r2SCAN meta-GGA gives a neutral O-site vacancy (VO) in orthorhombic yttrium molybdate (Pbcn) a M_tot(with vacancy) − M_tot(pristine) of 0.00 Bohr magnetons.
r2SCAN meta-GGA predicts that a neutral O-site vacancy (VO) in double perovskite tricalcium tungstate has a M_tot(with vacancy) − M_tot(pristine) of 0.00 Bohr magnetons.
r2SCAN meta-GGA gives a neutral Ga-site vacancy (VGa) in Co4PdGa2Al3 (P4/mmm) a M_tot(with vacancy) − M_tot(pristine) of 0.00 Bohr magnetons.
DFT (PBEsol) gives a neutral N vacancy in Ti11Mo5N15 (P4mm) a M_tot(with vacancy) − M_tot(pristine) of 0.00 Bohr magnetons.
r2SCAN meta-GGA predicts that a neutral O-site vacancy (VO) in Ba3LaRu2Ta2O12 (Pn-3m) has a M_tot(with vacancy) − M_tot(pristine) of 0.00 Bohr magnetons.
r2SCAN meta-GGA predicts that a neutral Se-site vacancy (VSe) in TlGdSe2 (Fd-3m) has a M_tot(with vacancy) − M_tot(pristine) of 0.00 Bohr magnetons.
r2SCAN meta-GGA gives a neutral N-site vacancy (VN) in Ni13Pd5In6N4 (P4/mmm) a M_tot(with vacancy) − M_tot(pristine) of 0.00 Bohr magnetons.
r2SCAN+rVV10 gives a neutral Cu-site vacancy (VCu) in Hf4PdCu (P4/mmm) a M_tot(with vacancy) − M_tot(pristine) of 0.00 Bohr magnetons.